* BaCo2GeO6 (P-1, no. 2): r2SCAN+U calculated bandgap energy 2.34 eV
* Cd4Na3S8V (P-4, no. 81): r2SCAN+rVV10 calculated bandgap energy 1.19 eV
* lithium manganese dioxide (I-42d, no. 122): HSE06 calculated bandgap energy 2.29 eV
* Na5LiB6O12 (P1): r²SCAN calculated bandgap energy 7.26 eV
* Sn2NbTe6 (P2), no spin: r2SCAN+rVV10 calculated bandgap energy 0.00 eV
* I2Na5P (R-3m, no. 166): HSE06 calculated bandgap energy 0.85 eV
* F6FeMo (P-3m1, no. 164): r2SCAN+U calculated bandgap energy 1.07 eV
* silicon(II) oxide (C2221, no. 20): r²SCAN calculated bandgap energy 1.05 eV
* AsCsTe (I-4, no. 82), start: HSE06: GW (G0W0 from HSE06) calculated bandgap energy 2.79 eV
* Cd3Te4Tl2 (P-4m2, no. 115): DD-RSH-CAM with spin-orbit coupling calculated bandgap energy 1.32 eV
* Ag2FNO3 (P-6m2, no. 187): HSE06 calculated bandgap energy 0.42 eV
* Ni2Se3 (P63/mmc, no. 194): r2SCAN+rVV10 calculated bandgap energy 0.00 eV
* C8MnTi15 (R3m, no. 160): PBEsol calculated bandgap energy 0.00 eV
* GeSSe2 (P-1, no. 2): HSE06 with spin-orbit coupling calculated bandgap energy 2.14 eV
* Bi6NaZn (P6/mmm, no. 191): r²SCAN calculated bandgap energy 0.00 eV
* MnN4VZn3 (P2, no. 3): r²SCAN calculated bandgap energy 0.00 eV